Simulation summary

compound	space group	case	measured	functional	remark	result
Rb2CaCdAs2	P-4m2	-	-	r2SCAN	-	cell volume per atom 32 Å³/atom
SrMgAgSn2	I-4m2	-1.5% uniaxial strain along [001]	-	PBEsol	without LO-TO splitting	top zone-centre optical mode 241 cm-1
VAs4	C2/c	-	-	rMS-RPBEl	doubtful: it includes the strain energy of another functional's geometry	formation enthalpy -0.1 eV/atom
TiPdGe	P-62m	-0.5% uniaxial strain along [11-20]	-	PBEsol	-	D(E) averaged from about 0.2 eV below to about 0.2 eV above EF 0.557 states/eV per atom; strain energy 0.241 meV atom⁻¹; uniaxial tensile stress (negative in compression) -0.798 GPa
BTe	P-3m1	-	-	PET-MAD-S 1.6+D3(BJ) (machine-learned potential)	-	cell volume per atom 20 Å³/atom
CsHgZn3As3	Pmm2	-	-	PBEsol	-	lowest ω_opt(Γ) (< 0 if imaginary) -55.38 cm-1
PbB2SnO6	R-3	+1% uniaxial strain along [0001]	-	optPBE-vdW	-	cell volume per atom 13 Å³/atom
InBiS	C2/m	-	-	DD-r2SCANH	-	calculated energy gap 1.2 eV
Si3C	Imm2	-1.5% biaxial strain in the (001) plane	-	PBEsol	without LO-TO splitting	top zone-centre optical mode 665 cm-1
NiBiIn4	P4/mmm	-	-	r2SCAN	-	formation enthalpy -0.1 eV/atom
Cu4S3O	I-42m	at 7.5 GPa	-	PBEsol	without LO-TO splitting	top zone-centre optical mode 454 cm-1
ordered Cs0.75Rb0.25PbI3	Pm	-	-	PBEsol	-	formation enthalpy -1.2 eV/atom
Pt4P3N5	R3	-	-	MS-PBEl	-	cell volume per atom 12 Å³/atom
Pd2Au3In3	P-62m	-	-	HSE06	-	lowest ω_opt(Γ) (< 0 if imaginary) 31.52 cm-1
ordered Sn0.5Si0.5SSe	C2	-	-	PET-OMat-S (machine-learned potential)	-	formation enthalpy -0.4 eV/atom
LaIr2Al3	P6/mmm	-	-	vdW-DF3-opt1	-	formation enthalpy -0.8 eV/atom
Fe4Pt5	I4/mmm	-	-	rVV10	-	D(E) averaged from about 0.2 eV below to about 0.2 eV above EF 1.046 states/eV per atom; spin polarization around the Fermi energy -49.04 %; maximum local spin moment 2.787 μB
ScAuAg2	I4/mmm	-	-	PBEsol	-	cell volume per atom 17 Å³/atom
LiLuSiCO6	R3	-	-	PBEsol	doubtful: the cell and its end members may not have kept one structure	ΔE_mix vs. R-3 LiLuC2O6 and R-3 LiLuSi2O6 128.6 meV atom⁻¹
ZrSn2S5Se	P3m1	-1.6% biaxial strain in the (0001) plane	-	r2SCAN+D3(BJ)	-	lowest ω_opt(Γ) (< 0 if imaginary) 20.99 cm-1
BeCdSe2	P-4m2	+0.5% biaxial strain in the (001) plane	-	HSE06	-	calculated energy gap 2.5 eV
SrCuP	P63/mmc	-	-	r2SCAN-L	-	cell volume per atom 21 Å³/atom
TaNb3AsBi3	Pmm2	+1.2% uniaxial strain along [010]	-	r2SCAN	-	D(E) averaged from about 0.2 eV below to about 0.2 eV above EF 0.269 states/eV per atom; strain energy 1.045 meV atom⁻¹; uniaxial tensile stress (negative in compression) 1.235 GPa
VSnS2Se2	P-3m1	-1% biaxial strain in the (0001) plane	-	HSEsol	-	maximum local spin moment 1.406 μB
ordered In0.5Al0.25Ga0.25S	C2	-	-	HSE06	-	calculated energy gap 0.9 eV
TiSi (titanium monosilicide)	Cmcm	-	TiSi (Pnma): band gap 0 eV (metallic, no gap)	SOGGA	-	calculated energy gap 0.0 eV
ordered Ga0.5Al0.5P	Pmm2	-	-	PET-MAD-S 1.6 (machine-learned potential)	-	direction-averaged lattice contribution to the thermal conductivity at 300 K 35.49 W/m·K; orientation-averaged phonon thermal conductivity at 300 K for isotopically pure material 36.37 W/m·K
Ti3GeO8	Pmmm	-	-	HSE06	-	formation enthalpy -2.8 eV/atom
BeHgZnS3	Imm2	-	-	HSE12s	-	calculated direct gap Eg,dir 2.423 eV
Cd3Hg2STe4	Imm2	-	-	HSE06	-	electron effective mass m* 0.06 m_e
CaMgVI6	P312	+2% biaxial strain in the (0001) plane	-	HSE06+D3	-	unit-cell parameter a 7.502 angstrom; unit-cell parameter c 7.018 angstrom; D_calc 4.256 g/cm^3; average nearest-neighbour interatomic distance 2.929 angstrom; distance from magnesium to the closest atom in its first coordination shell 2.952 angstrom; longest Mg–neighbour distance in the first coordination sphere 2.952 angstrom
CsCa4P2As	P4/mmm	-	-	PBEsol	-	hole conductivity effective mass (directional harmonic mean) 0.483 m_e; C11 56.29 GPa; C12 13.41 GPa; C13 4.39 GPa; C33 23.78 GPa